DFT results

the gas-phase ion-pair formation e⁻ + BCl2(hmds) → BCl2⁻ + hmds⁺ (rearranged) + e⁻ (hmds: bis(trimethylsilyl)amido) was studied in ωB97M-V//ωB97X-D3(BJ) (remark: not checked against measurements), where its thermochemical threshold energy at 0 K equals 9.86 eV.
Within PBE0-D3(BJ)//ωB97X-D3(BJ), the gas-phase dissociative electron attachment e⁻ + SnCpCl3 → SnCpCl2⁻ + Cl (remark: not checked against measurements) is found to have a thermochemical threshold energy at 0 K of -0.09 eV.